Computed values

LaYO2(O2) (P21/m)
functional: r2SCAN+rVV10
mass density: 5.76 g/cc
energy of cohesion: 6.53 eV atom⁻¹

LaSnGe (Cmcm)
functional: r²SCAN
mass density: 6.64 g/cc
energy above the convex hull of competing phases: 20 meV per atom
energy of cohesion: 4.43 eV atom⁻¹
DOS at EF: 0.46 per eV per atom

AgZnF4 (P42/m)
functional: r²SCAN
mass density: 5.13 g/cc
energy above the convex hull of competing phases: 49 meV per atom
energy of cohesion: 3.22 eV atom⁻¹

IrAsSe (Pmn21)
functional: r2SCAN+rVV10
mass density: 10.51 g/cc
energy above the convex hull of competing phases: 40 meV per atom
energy of cohesion: 5.04 eV atom⁻¹
experimental value: IrAsSe (pyrite type, Pa-3): density 10.97 g/cm³ (298 K, X-ray density)

NaLiWO4 (P4122)
functional: r²SCAN
mass density: 5.45 g/cc
energy above the convex hull of competing phases: 22 meV per atom
energy of cohesion: 5.50 eV atom⁻¹

CaTaN2 (P63/mmc)
functional: r²SCAN
mass density: 8.64 g/cc
energy above the convex hull of competing phases: 74 meV per atom
energy of cohesion: 6.28 eV atom⁻¹
DOS at EF: 0.28 per eV per atom

Ca4Nb2O9 (P21/c)
functional: r²SCAN
mass density: 4.25 g/cc
energy above the convex hull of competing phases: -38 meV per atom
energy of cohesion: 6.36 eV atom⁻¹

CaLaSiPS6 (R3)
functional: r²SCAN
mass density: 2.75 g/cc
energy of cohesion: 4.53 eV atom⁻¹

In16Ga3Sb25 (P3m1), spin-paired calculation
functional: r2SCAN+rVV10
mass density: 5.79 g/cc
energy of cohesion: 2.90 eV atom⁻¹
DOS at EF: 0.053 per eV per atom

ordered Cd0.75Zn0.25O (R-3m)
functional: r2SCAN+rVV10
mass density: 8.05 g/cc
energy above the convex hull of competing phases: 50 meV per atom
energy of cohesion: 3.48 eV atom⁻¹

Cs6TaO4 (C2221)
functional: r2SCAN+rVV10
mass density: 3.44 g/cc
energy above the convex hull of competing phases: 82 meV per atom
energy of cohesion: 3.94 eV atom⁻¹
DOS at EF: 0.29 per eV per atom

Be4ZrN4 (C2/c)
functional: r²SCAN
mass density: 3.89 g/cc
energy above the convex hull of competing phases: 112 meV per atom
energy of cohesion: 5.71 eV atom⁻¹

NaLi2Tl3Cu2In2S10 (C2)
functional: r²SCAN
mass density: 4.70 g/cc
energy above the convex hull of competing phases: 29 meV per atom
energy of cohesion: 3.32 eV atom⁻¹

CaNdNiTaO6 (P-1)
functional: r2SCAN+U
mass density: 7.14 g/cc
energy above the convex hull of competing phases: -8 meV per atom

Sc3Ni2Si2I (P63/mmc)
functional: r²SCAN
mass density: 4.84 g/cc
energy above the convex hull of competing phases: 53 meV per atom
energy of cohesion: 4.90 eV atom⁻¹
DOS at EF: 0.41 per eV per atom

Nb3WIr2Pt6 (Amm2)
functional: r²SCAN
mass density: 18.04 g/cc
energy above the convex hull of competing phases: 55 meV per atom
energy of cohesion: 6.92 eV atom⁻¹
DOS at EF: 0.53 per eV per atom

ordered Mg0.5Zn0.5Te (P-4m2)
functional: r2SCAN+rVV10
mass density: 4.66 g/cc
energy above the convex hull of competing phases: 21 meV per atom
energy of cohesion: 2.89 eV atom⁻¹

Mg2ZnN2 (I4/mmm)
functional: r²SCAN
mass density: 2.97 g/cc
energy above the convex hull of competing phases: -17 meV per atom
energy of cohesion: 3.57 eV atom⁻¹

Ni3CuAl4 (Im-3m)
functional: r²SCAN
mass density: 6.02 g/cc
energy above the convex hull of competing phases: 13 meV per atom
energy of cohesion: 4.60 eV atom⁻¹
DOS at EF: 0.31 per eV per atom

W3Ga (P4/nmm)
functional: r²SCAN
mass density: 16.56 g/cc
energy above the convex hull of competing phases: 100 meV per atom
energy of cohesion: 6.61 eV atom⁻¹
DOS at EF: 0.52 per eV per atom

TiNb7N12 (Pm)
functional: r²SCAN
mass density: 7.29 g/cc
energy above the convex hull of competing phases: 48 meV per atom
energy of cohesion: 6.52 eV atom⁻¹
DOS at EF: 0.20 per eV per atom

Zr8Ni9Si7 (Cm)
functional: r²SCAN
mass density: 6.81 g/cc
energy above the convex hull of competing phases: 27 meV per atom
energy of cohesion: 5.84 eV atom⁻¹
DOS at EF: 0.53 per eV per atom

Hf3ZrCN3 (Pm-3m)
functional: r²SCAN
mass density: 11.85 g/cc
energy above the convex hull of competing phases: 25 meV per atom
energy of cohesion: 7.59 eV atom⁻¹
DOS at EF: 0.27 per eV per atom

AgNb2O6 (I222)
functional: r²SCAN
mass density: 5.64 g/cc
energy above the convex hull of competing phases: 43 meV per atom
energy of cohesion: 5.89 eV atom⁻¹

SrSn2Bi (R-3m)
functional: r2SCAN+rVV10
mass density: 7.33 g/cc
energy above the convex hull of competing phases: 50 meV per atom
energy of cohesion: 3.29 eV atom⁻¹
DOS at EF: 0.42 per eV per atom

Li3NbS4 (I-42m)
functional: r2SCAN+rVV10
mass density: 2.35 g/cc
energy above the convex hull of competing phases: 44 meV per atom
energy of cohesion: 4.31 eV atom⁻¹
experimental value: Li3NbS4 (rock salt): density 2.92 g/cm³ (powder, mechanochemically prepared, may contain amorphous phase, gas pycnometry)

SrCaHf2O6 (R-3)
functional: r²SCAN
mass density: 6.83 g/cc
energy above the convex hull of competing phases: 60 meV per atom
energy of cohesion: 6.96 eV atom⁻¹

C15 LuRh2 (Fd-3m)
functional: r²SCAN
mass density: 12.41 g/cc
energy above the convex hull of competing phases: -55 meV per atom
energy of cohesion: 5.86 eV atom⁻¹
DOS at EF: 0.51 per eV per atom

NaMnAs (P4/nmm)
functional: r²SCAN
mass density: 4.13 g/cc
energy above the convex hull of competing phases: -173 meV per atom
energy of cohesion: 3.07 eV atom⁻¹
experimental value: density 4.09 g/cm³ (Cu2Sb type, measured density)

ScHf7TiN11 (Cm)
functional: GGA-PBEsol
mass density: 10.80 g/cc
energy above the convex hull of competing phases: 39 meV per atom
DOS at EF: 0.19 per eV per atom

Ce2Y4Zr3O14Cl2F2 (P-3m1)
functional: r2SCAN+rVV10
mass density: 5.54 g/cc
energy of cohesion: 7.04 eV atom⁻¹

Ti3Si (P42/n)
functional: r²SCAN
mass density: 4.35 g/cc
energy above the convex hull of competing phases: 8 meV per atom
energy of cohesion: 5.21 eV atom⁻¹
DOS at EF: 0.69 per eV per atom